{"compound": "diamond cubic Si", "space_group": "Fd-3m", "system": "N on Si's site next to S on Si's site, charge 0, spin 1/2, about C3v symmetry, nucleus: N with 3 Si at 1.83 Å, part of the defect, 4.48 Å from the atom with the most spin", "method": "r2SCAN on HSE06 geometries", "remark": "the cell is far too small for this state; sensitive to the k-mesh; in a test radical the isotropic part was over 25% off the all-electron value", "isotropic ¹⁴N hyperfine coupling a [MHz]": 23.2, "axial ¹⁴N hyperfine coupling b (A∥ = a + 2b) [MHz]": 0.41}
{"compound": "c-BN", "system": "Be–H defect pair (Be_B–Hᵢ), charge -1, spin 1/2, about C3v symmetry, nucleus: N with 4 B at 1.55 to 1.57 Å, 3.19 Å from the atom with the most spin, mean of 3 alike", "method": "r2SCAN on HSE06 geometries", "remark": "this charge is never the stable one; in a test radical the isotropic part was over 25% off the all-electron value", "isotropic ¹⁴N hyperfine coupling a [MHz]": 7.23, "axial ¹⁴N hyperfine coupling b (A∥ = a + 2b) [MHz]": 0.47}
{"compound": "wurtzite AlN", "system": "Hf–vacancy defect pair (Hf_Al–V_Al), charge -1, spin 1/2, about C1 symmetry, nucleus: N with 4 Al at 1.89 to 1.90 Å, 2.89 Å from the atom with the most spin", "method": "HSE06", "isotropic ¹⁴N hyperfine coupling a [MHz]": 4.37, "axial ¹⁴N hyperfine coupling b (A∥ = a + 2b) [MHz]": 2.04, "quadrupole coupling eQVzz/h of ¹⁴N [MHz]": -0.06, "net spin on the atom (in its Voronoi cell) [electrons]": 0.035, "net s spin on the atom (in its PAW sphere) [electrons]": 0.002, "net p spin on the atom (in its PAW sphere) [electrons]": 0.025}
{"compound": "wurtzite GaN", "space_group": "P6₃mc", "system": "Fe–N defect pair (Fe_Ga–Nᵢ), charge +2, spin 2, about C1 symmetry, nucleus: N with 1 N at 1.18 Å, 1 Fe at 1.96 Å and 1 Ga at 2.00 Å, part of the defect, 1.96 Å from the atom with the most spin", "method": "PBEsol on HSE06 geometries", "remark": "may be spin-contaminated", "isotropic ¹⁴N hyperfine coupling a [MHz]": 2.83, "axial ¹⁴N hyperfine coupling b (A∥ = a + 2b) [MHz]": -0.64, "quadrupole coupling eQVzz/h of ¹⁴N [MHz]": 3.53, "net spin on the atom (in its Voronoi cell) [electrons]": -0.038}
{"compound": "HfO₂", "space_group": "Pca2₁", "system": "N–N defect pair (N_O–N_O), charge +3, spin 1/2, on the O site with 3 Hf at a mean 2.10 Å and the O site with 4 Hf at a mean 2.18 Å, about C1 symmetry, nucleus: N with 1 N at 1.17 Å and 2 Hf at 2.21 to 2.24 Å, part of the defect, 1.17 Å from the atom with the most spin", "method": "PBEsol on HSE06 geometries", "remark": "the electron may be partly the host's own", "isotropic ¹⁴N hyperfine coupling a [MHz]": -1.61, "axial ¹⁴N hyperfine coupling b (A∥ = a + 2b) [MHz]": 16.8, "quadrupole coupling eQVzz/h of ¹⁴N [MHz]": 4.08, "net spin on the atom (in its Voronoi cell) [electrons]": 0.301}
{"compound": "ZrHfO₄", "space_group": "Pc", "system": "Mg–N defect pair (Mg_Hf–N_O), polar orthorhombic phase, Hf and Zr in alternate (001) planes, charge +2, spin 1/2, on the O site with 2 Hf and 1 Zr at a mean 2.11 Å, about C1 symmetry, nucleus: N with 2 O at 1.34 to 1.36 Å, 1 Mg at 2.30 Å and 1 Hf at 2.31 Å, part of the defect and with the most spin", "method": "r2SCAN on HSE06 geometries", "remark": "in a test radical the isotropic part was over 25% off the all-electron value", "isotropic ¹⁴N hyperfine coupling a [MHz]": 49.2, "axial ¹⁴N hyperfine coupling b (A∥ = a + 2b) [MHz]": 36.5}
{"compound": "Si₂N₂O", "space_group": "Cmc2₁", "system": "Sc at the Si position (Sc_Si), charge 0, spin 1/2, about C1 symmetry, nucleus: N with 2 Si at 1.66 to 1.68 Å and 1 Sc at 1.99 Å, 3.04 Å from the atom with the most spin", "method": "DD-PBE0 on HSE06 geometries", "isotropic ¹⁴N hyperfine coupling a [MHz]": 4.16, "axial ¹⁴N hyperfine coupling b (A∥ = a + 2b) [MHz]": 1.59, "quadrupole coupling eQVzz/h of ¹⁴N [MHz]": 1.39, "net spin on the atom (in its Voronoi cell) [electrons]": 0.029}
{"compound": "β-Si₃N₄", "system": "Hg at the Si position (Hg_Si), charge 0, spin 1, about Cs symmetry, nucleus: N with 2 Si at 1.65 to 1.67 Å and 1 Hg at 2.04 Å, 3.45 Å from the atom with the most spin, mean of 2 alike", "method": "r2SCAN on HSE06 geometries", "remark": "in a test radical the isotropic part was over 25% off the all-electron value", "isotropic ¹⁴N hyperfine coupling a [MHz]": 3.04, "axial ¹⁴N hyperfine coupling b (A∥ = a + 2b) [MHz]": 2.44}
{"compound": "zircon-type ZrSiO₄", "system": "N at the O position (N_O), charge +3, spin 1, about C1 symmetry, nucleus: N with 1 O at 1.29 Å and 2 Zr at 2.54 to 2.89 Å, part of the defect and with the most spin", "method": "DD-PBE0 on HSE06 geometries", "remark": "this charge is never the stable one; a lower, rearranged state exists", "isotropic ¹⁴N hyperfine coupling a [MHz]": 29.9, "axial ¹⁴N hyperfine coupling b (A∥ = a + 2b) [MHz]": -21.9, "quadrupole coupling eQVzz/h of ¹⁴N [MHz]": 2.40, "net spin on the atom (in its Voronoi cell) [electrons]": 1.507}
{"compound": "cubic Y₂O₃", "space_group": "Ia-3", "system": "N–H defect pair (N_O–Hᵢ), charge -1, spin 1/2, about C1 symmetry, nucleus: N with 1 H at 1.03 Å and 4 Y at 2.32 to 2.43 Å, part of the defect, 2.43 Å from the atom with the most spin", "method": "HSE06", "remark": "this charge is never the stable one", "isotropic ¹⁴N hyperfine coupling a [MHz]": 3.09, "axial ¹⁴N hyperfine coupling b (A∥ = a + 2b) [MHz]": 0.23, "quadrupole coupling eQVzz/h of ¹⁴N [MHz]": 2.70, "field-gradient asymmetry η": 0.48, "net spin on the atom (in its Voronoi cell) [electrons]": 0.005, "net s spin on the atom (in its PAW sphere) [electrons]": 0.001}
{"compound": "sapphire (Al₂O₃)", "system": "N–Zr defect pair (N_O–Zr_Al), charge +1, spin 1/2, about C1 symmetry, nucleus: N with 3 Al at 1.91 to 2.05 Å and 1 Zr at 2.18 Å, part of the defect and with the most spin", "method": "DD-PBE0 on HSE06 geometries", "isotropic ¹⁴N hyperfine coupling a [MHz]": 23.1, "axial ¹⁴N hyperfine coupling b (A∥ = a + 2b) [MHz]": 38.3, "quadrupole coupling eQVzz/h of ¹⁴N [MHz]": 6.07, "net spin on the atom (in its Voronoi cell) [electrons]": 0.833}
{"compound": "α-quartz SiO2", "space_group": "P3221", "system": "Hf on Si's site next to N on O's site, charge +1, spin 1, about C1 symmetry, nucleus: N with 1 Si at 1.81 Å and 1 Hf at 2.33 Å, part of the defect and with the most spin", "method": "DD-PBE0 on HSE06 geometries", "isotropic ¹⁴N hyperfine coupling a [MHz]": 27.4, "axial ¹⁴N hyperfine coupling b (A∥ = a + 2b) [MHz]": -22.3, "quadrupole coupling eQVzz/h of ¹⁴N [MHz]": -4.83, "net spin on the atom (in its Voronoi cell) [electrons]": 1.878}
{"compound": "m-ZrO₂", "system": "N–Nb defect pair (N_O–Nb_Zr), charge -1, spin 1/2, on the O site with 4 Zr at a mean 2.21 Å, about C1 symmetry, nucleus: N with 1 Nb at 2.04 Å and 3 Zr at 2.14 to 2.21 Å, part of the defect, 2.04 Å from the atom with the most spin", "method": "PBEsol on HSE06 geometries", "isotropic ¹⁴N hyperfine coupling a [MHz]": -2.25, "axial ¹⁴N hyperfine coupling b (A∥ = a + 2b) [MHz]": 0.50, "quadrupole coupling eQVzz/h of ¹⁴N [MHz]": -0.75, "net spin on the atom (in its Voronoi cell) [electrons]": 0.010}